When fcc Pb(110) on a trigonal Te(10-10) substrate is calculated with r²SCAN+rVV10 with HSE06 band edges (remark: this method failed a lab check: a barrier's change between two metals on one substrate), the electron barrier is 0.280 eV and the hole barrier is 0.132 eV. When Cmcm ZrSi2(010) on Fm-3m Cu(111), fit 4 is calculated with r²SCAN+rVV10, the work of separation is 3.49 J/m², the shortest distance across is 2.31 Å and the contact potential is 0.470 eV. When rhombohedral RbLaO2(0001) on a cubic BAs(110) substrate is calculated with r²SCAN+rVV10 with HSE06 band edges, the valence offset (film less substrate) is -0.00401 eV and the conduction offset (film less substrate) is 2.99 eV. When Immm RbO(011) on Pna21 ZnSiN2(100) is calculated with r²SCAN+rVV10, the work of separation is 0.472 J/m², the shortest distance across is 1.90 Å and the interface dipole is -2.27 eV. We ran r²SCAN+rVV10 on cubic RuAl(110) on a hexagonal Ti5Si3(10-10) substrate and found that its work of separation is 4.99 J/m², its shortest distance across is 2.30 Å and its contact potential is 0.185 eV. We ran r²SCAN+rVV10 with HSE06 band edges on tetragonal V3B2(100) on a tetragonal Ga2AsP(100) [zincblende (110)] substrate (remark: this method failed a lab check: a barrier's change between two metals on one substrate) and found that its electron barrier is 0.917 eV and its hole barrier is 0.843 eV. When WTe2 on GaGeTe is calculated with r²SCAN+rVV10 with HSE06 band edges (remark: this method failed a lab check: barrier for holes), the hole barrier from the lower sheet into the upper is -0.603 eV. We ran r²SCAN+rVV10 with HSE06 band edges on CaFe2O4-type SrIn2O4(001) on a tetragonal Ga2AsP(100) [zincblende (110)] substrate and found that its valence offset (film less substrate) is -2.19 eV and its conduction offset (film less substrate) is -0.465 eV. When R-3 Zn2SiO4(21-31) on P63mc CdSe(10-10) is calculated with r²SCAN+rVV10, the work of separation is 0.821 J/m², the shortest distance across is 2.11 Å and the interface dipole is 0.343 eV. When cubic ZrOS(110) on a tetragonal CuAlSe2(110) substrate is calculated with r²SCAN+rVV10, the work of separation is 1.24 J/m², the shortest distance across is 1.89 Å and the interface dipole is -0.345 eV. When α-SrTa2O6(001) on a β-Ba2TiO4(10-1) substrate, lattice match 2 is calculated with r²SCAN+rVV10, the work of separation is 1.51 J/m², the shortest distance across is 1.92 Å and the interface dipole is 1.14 eV. When P-3m1 PdTe2(0001) on R-3m CaCN2(01-12) is calculated with r²SCAN+rVV10 (remark: this method failed a lab check: work of separation), the work of separation is 0.380 J/m². We ran r²SCAN+rVV10 with HSE06 band edges on orthorhombic CaTiO3(010) on an α-CdP2(100) substrate and found that its valence offset (film less substrate) is -2.76 eV and its conduction offset (film less substrate) is -0.949 eV. We ran r²SCAN+rVV10 with HSE06 band edges on 1L-MoTe2 supported on CoSi2(110) (remark: this method failed a lab check: a barrier's change between two contacts, against spectra) and found that its electron barrier is 0.516 eV and its hole barrier is 0.859 eV. We ran r²SCAN+rVV10 on orthorhombic Cu2GeTe3(101) on a cubic HfO2(111) substrate and found that its shortest distance across is 2.06 Å and its interface dipole is 0.161 eV. We ran DFT (r2SCAN) on a NbZr gate electrode on a-Al2O3 (remark: a learned potential made the glass) and found that its work function of the parted electrode is 3.42 eV and its unrelaxed work of separation is 3.59 J/m².